DFT results

When SrCaNCl (#186) is calculated with r2SCAN+D4 (remark: without LO-TO splitting), the ω_max(Γ) is 493 1/cm. When 1T-ZrTe2 (P-3m1) is calculated with LDA (remark: without LO-TO splitting), the ω_max(Γ) is 223 1/cm. We ran HSE06 on Nb2CuSi2 (#71) (remark: without LO-TO splitting) and found that its ω_max(Γ) is 457 1/cm. We ran MACE-MPA-0 (machine-learned potential) on Zr2CO (#166) (remark: without LO-TO splitting) and found that its ω_max(Γ) is 531 1/cm. We ran PBEsol on K3ScCl6 (#148) (+2.4% uniaxial deformation along [0001], cell otherwise fixed) (remark: without LO-TO splitting) and found that its ω_max(Γ) is 280 1/cm. When rock-salt scandium monoselenide (+2% equibiaxial strain in (001)) is calculated with HSE06 (remark: without LO-TO splitting), the ω_max(Γ) is 257 1/cm. When Sc3Zr (P4/mmm) is calculated with r2SCAN (remark: without LO-TO splitting), the ω_max(Γ) is 191 1/cm. We ran r2SCAN on Pt5Au (#65) (remark: without LO-TO splitting) and found that its ω_max(Γ) is 181 1/cm. We ran PET-OMat-S (machine-learned potential) on Ta2WNb2C5 (P3m1) (remark: without LO-TO splitting) and found that its ω_max(Γ) is 690 1/cm. When V2Co3 (#139) (under an applied pressure of 8 GPa) is calculated with SevenNet-l3i5 (machine-learned potential) (remark: without LO-TO splitting), the ω_max(Γ) is 311 1/cm. We ran PET-OMat-S+D3(BJ) (machine-learned potential) on Y2In2Se5S (#8) (remark: without LO-TO splitting) and found that its ω_max(Γ) is 280 1/cm. We ran HSE06 on Zn2SnSiAs4 (#121) (remark: without LO-TO splitting) and found that its ω_max(Γ) is 415 1/cm. We ran PBEsol on ZrTiNb2N2 (#6) (remark: without LO-TO splitting) and found that its ω_max(Γ) is 594 1/cm. When ZnIr2S4 (#227) is calculated with PBEsol (remark: without LO-TO splitting), the ω_max(Γ) is 402 1/cm. We ran PBEsol on In2ZrF6 (C2/m) (remark: without LO-TO splitting) and found that its ω_max(Γ) is 567 1/cm. We ran GFN1-xTB (tight binding) on Pd7Tl (I4/mmm) (remark: without LO-TO splitting) and found that its ω_max(Γ) is 172 1/cm. When L12 TaRh3 (uniaxial [001] strain of -1.2%) is calculated with HSE06 (remark: without LO-TO splitting), the ω_max(Γ) is 249 1/cm. We ran HSEsol on SrLaCo (Cmcm) (remark: without LO-TO splitting) and found that its ω_max(Γ) is 178 1/cm. When MnZnSi (#129) is calculated with PBEsol (remark: not the ground state; without LO-TO splitting), the ω_max(Γ) is 385 1/cm. When ε-elemental iron (under biaxial strain of +1.5% in the (11-20) plane, other dimensions fixed) is calculated with LDA (remark: without LO-TO splitting), the ω_max(Γ) is 319 1/cm. We ran SevenNet-0 (machine-learned potential) on SrPtH4 (Immm) (remark: without LO-TO splitting) and found that its ω_max(Γ) is 2137 1/cm. We ran PBEsol on Sc3Co2Ga (#123) (uniaxial [001] strain of -1.2%) (remark: without LO-TO splitting) and found that its ω_max(Γ) is 309 1/cm. We ran PBEsol on ordered Cs1.5K0.5S (#115) (remark: without LO-TO splitting) and found that its ω_max(Γ) is 177 1/cm. We ran PET-OMat-S (machine-learned potential) on Ni5Cu (#123) (remark: without LO-TO splitting) and found that its ω_max(Γ) is 289 1/cm.